DFT results

Formula; System; Theory; Shortest Ni(adsorbate)–Ni(surface) bond length [Å]; d(C_ads–Ni_surf), shortest [Å]; d(O_ads–Ni_surf), shortest [Å]; d_max(C-C) within the adsorbate [Å]; Longest Ni–O bond in the adsorbed species [Å]; Longest C–O bond in the adsorbed species [Å]
Ni(CH3C(O)CHC(CH2)O)(acac) adsorbed on Ni(111); acac: acetylacetonate; rev-vdW-DF2; 2.51; 1.98; 2.03; 1.51; 2.01; 1.38